Calculated properties

MACE-MPA-0 (machine-learned potential) gives Zn2Si2PSb3 [C2] an incompressibility of 57 GPa.
r²SCAN gives monoclinic CdN$_6$ [No. 5] (uniaxial strain ε = +2.4% along [100]) a lowest zone-centre optic mode frequency (negative when imaginary) of 51.59 cm-1, a mean electronic dielectric constant ε$_∞$ of 3.294 and a n$_∞$ (orientational average) of 1.815.
HSEsol predicts that cubic ScRhNiIn [No. 216] has a calculated band gap E$_g$ of 0.00 eV.
HSE12s predicts that MgLaCu2 [Fm-3m] (+2.4% biaxial strain in the (111) plane) (remark: without LO-TO splitting) has a maximum zone-center phonon frequency (no LO-TO splitting) of 219 cm-1.
r²SCAN predicts that rhombohedral Mg$_2$Zn$_3$STe$_4$ [No. 160] has a volume of 28.3 Å^3/atom.
GGA-PBEsol predicts that cubic FeMo$_2$Mn [No. 216] has a volume of 13.1 Å^3/atom.
r2SCANh predicts that rhombohedral HgCd$_4$STe$_4$ [No. 160] (under biaxial strain of -0.8% in the (0001) plane) has a calculated direct gap E$_g$,dir of 0.747 eV.
GGA-PBEsol gives InGa2Al2P5 [Cm] an incompressibility of 82 GPa.